Computed values

Crystal, System, Method, Remark, Result
"In-Ga-Zn oxide (amorphous, 2:2:1 metal atomic ratio)", "Ga atom (bonded to 4 O at 1.81 to 1.96 Å), defect-free, quenched sample 2", HSE06 on r2SCAN geometries, such values missed their lab check; a learned potential made the glass, ⁷¹Ga quadrupolar coupling constant C_Q 23.4 MHz
the gas-phase dissociative electron attachment e⁻ + Mo(NtBu)2Cl2 → Mo(NtBu)Cl2 + NtBu⁻, -, PBE0-D3(BJ)//ωB97X-D3(BJ), not checked against measurements; the double hybrid and the other functionals disagree, reaction threshold energy from thermochemistry at 0 K 4.09 eV
the reaction Ir(CH2CHCH2)(CO)3* + O* → Ir(CO)3* + CH2CH(CH2)O* on Ir(211), -, RPBE//rev-vdW-DF2, "the barrier may be far too high, as the path may not begin at the reactant's lowest pose; only an estimate, as no saddle converged; further bonds break past the saddle", barrier height from the separately adsorbed reactants 1.79 eV
Al(N(CH3)2)2(iPr-amd) adsorbed on Al/Co-terminated CoAl(110), "iPr-amd: N,N'-diisopropylacetamidinate", detailed balance with unit sticking on rev-vdW-DF2, this method missed its lab check on binding energies, log10 of the desorption rate constant in s⁻¹ at 200 °C 2.2; log10 of the desorption rate constant in s⁻¹ at 300 °C 5.7; log10 of the desorption rate constant in s⁻¹ at 400 °C 8.1